DFT results

The reaction Si-N + H2 → Si-H + H-N of one molecule with one Si-N bond in hydrogenated amorphous silicon carbonitride (SiCN:H) with 21% H (modelled as Si46N32C26H28) (at one 1.94 Å bond picked for a low transition state, with the attacked Si bonded to 2 N and 2 C, and the leaving N to 3 Si at angles of 103° and 144° to the bond) was studied in rev-vdW-DF2 on r²SCAN+rVV10 geometries (remark: not checked against measurements; the glass is a bond-switching model; this glass's gap and easiest reactions may be those of defects), where its relative energy ΔE of the reactant complex (free gas + empty glass = 0) equals 0.43 eV.
Within r²SCAN, the recoil ejection of SiBr from the surface of slab of Si(100)-(2×1) with each dimer atom capped by one H and 0.8 caps per nm² subsequently exchanged for Br (kick along the outward normal to the group SiBr as a whole, which has 3 Si-Si bonds to the surface and whose Si lies 2.08 Å below the highest atom, 1.18 nm² cell at 0 K) is found to have a pre-kick average length of its Si-Si surface bonds of 2.37 Å, a d_Si–Br (intragroup, before kick) of 2.25 Å and a net Bader (AIM) charge on the group in the pre-recoil state of -0.22 e.